Within DFT (r2SCAN), Sr2Pd (Pnma) is found to have a compression modulus of 30 GPa. Within DFT (r2SCAN), ZrFeIr (Imma) is found to have a compression modulus of 198 GPa. Within DFT (r2SCAN), NaSr3BiO6 (R-3c) is found to have a compression modulus of 87 GPa. YScNi2Si4 (Amm2) was studied in DFT (r2SCAN), where its compression modulus equals 135 GPa. MgTiNi2 (P4/mmm) was studied in DFT (r2SCAN), where its compression modulus equals 114 GPa. As2Se2S (P-1) was studied in r²SCAN+rVV10, where its compression modulus equals 20 GPa. FeNiP6 (C2/m) was studied in DFT (r2SCAN), where its compression modulus equals 150 GPa. Within DFT (r2SCAN), Y4IrPd3 (P4/mmm) is found to have a compression modulus of 105 GPa. Within DFT (r2SCAN), MgAgAu6 (P-6m2) is found to have a compression modulus of 132 GPa. Ag2Ta4O11 (R-3c) was studied in DFT (r2SCAN), where its compression modulus equals 187 GPa. CaZn7O8 (P3m1) was studied in DFT (r2SCAN), where its compression modulus equals 136 GPa. β-ZrNiH (Cmcm) was studied in DFT (r2SCAN), where its compression modulus equals 150 GPa. Within DFT (r2SCAN), AgAlSi3O8 (P-1) is found to have a compression modulus of 79 GPa. Within DFT (r2SCAN), Hf5Ru3 (P4/mmm) is found to have a compression modulus of 171 GPa. Y4Te3Se2S2 (C2/m) was studied in r²SCAN+rVV10, where its compression modulus equals 53 GPa. Within r²SCAN+rVV10, GeSbSe (Pnna) is found to have a compression modulus of 24 GPa. YNi4Ag (F-43m) was studied in DFT (r2SCAN), where its compression modulus equals 150 GPa. Ba5PI5 (C2/m) was studied in r²SCAN+rVV10, where its compression modulus equals 22 GPa. Within DFT (r2SCAN), Y6BiP3S2 (C2/m) is found to have a compression modulus of 84 GPa. CaYSi4 (I-4m2) was studied in DFT (r2SCAN), where its compression modulus equals 78 GPa. Pd5SnSi (P4/mmm) was studied in DFT (r2SCAN), where its compression modulus equals 173 GPa. Within DFT (r2SCAN), Y2PdPt3Ga4 (P-4m2) is found to have a compression modulus of 135 GPa. BaMg5Cu2 (Immm) was studied in DFT (r2SCAN), where its compression modulus equals 38 GPa. Ti3RhGa2 (P4/mmm) was studied in DFT (r2SCAN), where its compression modulus equals 142 GPa. La2Ni2Ga3Sn (Cmmm) was studied in DFT (r2SCAN), where its compression modulus equals 89 GPa. Within DFT (r2SCAN), Y2MgZn16 (R3m) is found to have a compression modulus of 91 GPa. Within DFT (r2SCAN), BaNiAl9 (P6_3/mmc) is found to have a compression modulus of 74 GPa. Within r²SCAN+U, MnSc2SnO6 (R3) is found to have a compression modulus of 175 GPa. SrMnN2 (P2_1/c) was studied in DFT (r2SCAN), where its compression modulus equals 92 GPa. Within r²SCAN+U, CaV5O7 (P2_1/c) is found to have a compression modulus of 179 GPa. Y4Ag3Ga (R-3m) was studied in DFT (r2SCAN), where its compression modulus equals 72 GPa. Within DFT (r2SCAN), La5Ge2Sb (I4/mcm) is found to have a compression modulus of 48 GPa.